SevenNet-l3i5 (machine-learned potential) run on Pb2HfTiO6 in Fm-3m finished: lowest optical phonon at the zone centre (negative if imaginary) = -118.8 cm⁻¹